Computed values

OsLuSr₂O₆ (P2₁/c) / r2SCAN / field gradient Vzz (Sr): -4.12 ×10²¹ V/m² / field gradient's asymmetry (Sr): 0.68 / quadrupole coupling size (Sr): 30.4 MHz / highest NQR line (Sr): 4.87 MHz / field gradient Vzz (Lu): 1.81 ×10²¹ V/m² / field gradient's asymmetry (Lu): 0.51